First-principles data

- CoMo3V4 [P4/mmm, no. 123]: r2SCAN meta-GGA density of states within about 0.4 eV of the Fermi energy 0.780 states/eV per atom, spin polarization near EF 20.54 %, largest local spin magnetic moment μ_spin 1.445 Bohr magnetons